DFT results

Task: estimate the ωB97M-V//ωB97X-D3(BJ) result for gaseous As(NMe2) (name: (dimethylamido)arsenic) (remark: a ground state's spin is unsure).
Answer: As 4p contribution to the orbital from which the electron is removed in vertical ionisation 60 %, N 2p contribution to the orbital from which the electron is removed in vertical ionisation 32 %, H 1s contribution to the orbital from which the electron is removed in vertical ionisation 6 % and rms radius of the orbital vacated by ionization without geometry relaxation 1.8 angstrom